DFT results

When KHgCd (Pmna) is calculated with r²SCAN, the calculated density is 6.21 g/cm3, the signed distance to the hull of all other phases (positive above) is 22 meV/atom, the cohesion energy is 0.99 eV/atom and the N(E_F) is 0.57 per eV per atom.
When orthorhombic Ba4Mn3O9 (Imm2) is calculated with r2SCAN+U, the maximum atomic magnetic moment μ_max is 4.16 μB, the saturation magnetisation μ_0M_s is 0.00 T and the energy change from FM to the most stable non-FM ordering is -68 meV per magnetic atom.